Simulation summary

compound; symmetry; functional; remark; highest zone-center phonon [cm-1]
C5 W6; C2/m; DFT (PBEsol); without LO-TO splitting; 732